crystal & space group & case & theory & highest PBEsol+U+V on-site magnetic moment [μB] \\
\hline
CoCrO(PO4) & C2/c & element: Cr & PBEsol+U+V (U and V by linear response) & 2.62 \\
PtAuF6 & C2/c & element: Au & PBEsol+U+V (U and V by linear response) & 0.58 \\
La2CuFeO6 & P2_1/c & element: Cu & PBEsol+U+V (U and V by linear response) & 3.78 \\
CsNiO2 & I-42d & element: Ni & PBEsol+U+V (U and V by linear response) & 1.78 \\